According to HSE06, B on Si's site next to B on Si's site in beta-Si3N4 [P63/m] (charge -1, spin 1/2, about Cs symmetry, nucleus: N with 1 B at 1.60 Å and 2 Si at 1.73 Å, 2.7 Å from the atom with the most spin, mean of 2 alike) has a principal component of A(¹⁴N) with the smallest absolute value of 2.01 MHz, a nitrogen-14 hyperfine interaction tensor eigenvalue with the middle absolute value of 2.06 MHz, a ¹⁴N HFC tensor principal value of greatest magnitude of 5.06 MHz and a core contribution to A_iso(¹⁴N) of -0.78 MHz.